Calculated properties

We ran scalar-relativistic MP2 on an isolated pair of neutral Nb and Lu atoms (lowest electronic state found, head-on collision, by centre-of-mass energy) (remark: not checked against measurements; less sure, as one determinant describes the pair poorly) and found that its turning-point distance for a collision energy of 1 eV is 1.818 Å.

We ran scalar-relativistic CCSD(T) on an isolated pair of neutral O and F atoms (lowest electronic state found, head-on collision, by centre-of-mass energy) (remark: not checked against measurements; the basis may hold a barely bound electron too tightly) and found that its turning-point distance for a collision energy of 30 eV is 0.767 Å.